Calculated properties

Q: What does Boltzmann equation in PET-MAD, on a structure that the potential relaxed and DFT didn't give for trigonal GeSi (P-3m1, #164) (temperature: 300)?
A: The wave-like tunneling fraction of κ_L at room temperature from the Boltzmann transport equation with a machine learning potential is 0.43 %, the MLIP-BTE ratio of four-phonon to total scattering for heat-conducting modes at room temperature is 5.9 %, the mean free path above which phonons carry half of the heat at room temperature (Boltzmann transport, machine-learned potential) is 123.9 nm, the MLIP lattice thermal conductivity in the a direction at room temperature from the phonon BTE is 47.39 W/m·K, the MLIP-based phonon thermal conductivity in the b direction at room temperature from Boltzmann transport theory is 47.39 W/m·K and the lattice thermal conductivity along [001] at room temperature obtained by solving the BTE with MLIP force constants is 21.00 W/m·K.